Computed values

PBE predicts that FePt2Ni (space group R3m) has a lattice constant a of 2.705 angstrom, a c-axis length of 26.17 angstrom, a density of 15.16 g/cm³, an average nearest-neighbor distance of 2.570 angstrom and a mean Pt–neighbor distance (12 nearest neighbors) of 2.752 angstrom. In the lab, FePt2Ni (ferronickelplatinum, P4/mmm) shows a density of 15.39 g/cm³ (calculated from X-ray cell). MACE-MPA-0 (machine-learned potential) predicts that YZrPt2 (space group Amm2) has an enthalpy of formation of -1.13 eV atom⁻¹. PBE predicts that the (110) face of W (tungsten) (9.0 Å thick) has a surface energy γ of 3.29 J m⁻². Experiment gives W (Im-3m) a mean surface energy of 2.9 J/m² (crystal-vapour). PBE predicts that the P_Ge defect (site 2 of 5) in trigonal Sn3Ge5 (space group P3m1, No. 156) (x_P = 5%) has a lattice constant a of 4.307 angstrom, a c-axis length of 14.14 angstrom, an average bond length at the dopant site (4 nearest neighbors) of 2.532 angstrom and a ΔV/V (per-atom volumes) of -0.167 %. PBE predicts that the Se_Cl defect in hexagonal ZrWSb2Cl2 (space group P-6m2, No. 187) (x_Se = 25%) has a DOS near EF (about ±0.4 eV) of 0.613 states/eV per atom. SevenNet-l3i5+D3(BJ) (machine-learned potential) predicts that monoclinic Bi2Sb2Se3TeS2 (space group Cm, No. 8) has a G_Hill of 15.11 GPa, a Hill-averaged Young's modulus of 39.01 GPa, a maximum phonon frequency at Γ (simulation cell) of 224.8 cm⁻¹ and a mixing energy relative to Bi2Sb2Se3Te3 and Bi2Sb2Se3S3 in the Cm structure of -12.40 meV per atom. r2SCAN predicts that the (010) face of monoclinic PdPtGeSi (space group P21/m, No. 11) (3.6 Å thick) has an electron work function of 4.84 eV. r2SCAN gives the (11-20) face of trigonal Al3InN4 (space group P3m1, No. 156) (4.8 Å thick) an electron affinity (EA) of 3.90 eV. PBEsol predicts that the (11-20) face of hexagonal MoHfN2 (space group P-6m2, No. 187) (7.4 Å thick) has a DOS near EF (about ±0.2 eV) of 0.670 states/eV per atom. PBEsol gives Li2TaNbO6 (space group R3) a density of 6.062 g/cm³, an average nearest-neighbor distance of 1.932 angstrom, a mean Nb–neighbor distance (6 nearest neighbors) of 1.991 angstrom and a mean Ta–neighbor distance (6 nearest neighbors) of 1.994 angstrom. PBE gives the (100) surface of alpha-cristobalite GeO2 (space group P41212) (9.9 Å film) an electron affinity (EA) of 4.95 eV. PET-OMat-S (machine-learned potential) gives Na substituting for Hf in HfNb2CN2 (space group P-3m1) (1 in 4) a substitution energy E_sub of 1.46 eV. LDA gives the (010) face of monoclinic YKC4 (space group C2/m, No. 12) (5.8 Å thick) an electron affinity (EA) of 3.51 eV. optB88-vdW predicts that the (100) face of tetragonal CuAgO (space group P4322, No. 95) (8.8 Å thick) has an electron work function of 5.56 eV. SCAN gives tetragonal Sn2Hf3Ca3C2 (space group P-4m2, No. 115) (remark: doubtful: it includes the strain energy of another functional's geometry) an enthalpy of formation of -0.40 eV atom⁻¹. PBE gives trigonal GaInP2 (space group P3m1, No. 156) a lattice constant a of 4.042 angstrom and a c-axis length of 6.675 angstrom. MACE-MPA-0+D3(BJ) (machine-learned potential) predicts that SnGe2N4 (space group P21/m) has a volume of 13.8 Å³/atom. PBE+D3 predicts that the Cl_i[0] defect in mixed-valence perovskite AuCsCl3 (30-atom supercell) (remark: doubtful) has a computed largest energy gap near the Fermi level of 1.314 eV. PBE+D3(BJ) predicts that monoclinic As3P (space group Cm, No. 8) has a mean P–neighbor distance (3 nearest neighbors) of 2.391 angstrom and a mean As–neighbor distance (3 nearest neighbors) of 2.461 angstrom. vdW-DF gives the (010) surface of NiAgAl2 (space group C2/m) (4.3 Å film) (remark: doubtful: it includes the strain energy of another functional's geometry) a surface energy γ of 1.24 J m⁻². PBE+U gives triclinic VTiP4O14 (space group P1, No. 1) (remark: doubtful: it includes the strain energy of another functional's geometry) a mixing energy relative to VP2O7 and TiP2O7 in the P21 structure of 0.575 meV per atom. WC gives monoclinic Pd6Rb3KTe8 (space group C2, No. 5) (remark: doubtful: it includes the strain energy of another functional's geometry) a mixing energy relative to Rb2Pd3Te4 and K2Pd3Te4 in the Fddd structure of 0.693 meV per atom. r2SCAN predicts that a neutral Ge vacancy (next to 2 Si and 2 Sn) in SnSi3Ge4 (space group I212121) (32-atom cell, from the pure elements) (remark: doubtful: it includes the strain energy of another functional's geometry) has a defect formation enthalpy ΔHf of 2.43 eV. PBE predicts that a neutral Te vacancy (next to 3 Sb and 3 Sn) in a sheet of SnBiSbTe4 (28-atom cell) has a valence band maximum below the vacuum level of 4.32 eV. PBE+D3(BJ) predicts that a 2D slab of monoclinic Ni2CuI6 (space group C2/m, No. 12) (1L) (remark: not the ground state) has an enthalpy of formation of -0.31 eV atom⁻¹. MACE-MPA-0 (machine-learned potential) predicts that Al8AsP3Sb4 (space group R3m) has a K0 of 66 GPa. PBE predicts that a (100) film of Cu3Sb (about 9 Å thick) has an electron work function of 4.33 eV. PBEsol predicts that the (11-20) surface of TaP (space group P-6m2) (9.9 Å film) has an average nearest-neighbor distance of 2.485 angstrom, a slab thickness d between the centres of the outermost atoms of 8.329 angstrom and a shortest interatomic contact of 2.449 angstrom. PET-MAD-S 1.6 (machine-learned potential) gives the Ga_In defect in chalcopyrite copper indium diselenide (space group I-42d, No. 122) (substituted fraction x = 1/8) a substitution energy E_sub of -0.03 eV. GLLB-SC gives monoclinic HfZrO4 (HZO) (space group C2/m, No. 12) a computed bandgap energy of 7.33 eV. PET-OMat-S (machine-learned potential) predicts that trigonal Sn2AgPd2 (space group P3m1, No. 156) has an elastic stiffness constant C44 of 22.88 GPa, a ν_VRH of 0.376, a longitudinal acoustic velocity (polycrystalline average) of 3.772 km s⁻¹, a vt (polycrystal) of 1.679 km s⁻¹ and a Debye temperature from elastic constants of 207.3 K. PBEsol gives the (100) face of orthorhombic IrSbTe (space group Pca21, No. 29) (12.8 Å thick) an average nearest-neighbor distance of 2.591 angstrom, a slab thickness d between the centres of the outermost atoms of 11.18 angstrom and a shortest interatomic contact of 2.527 angstrom.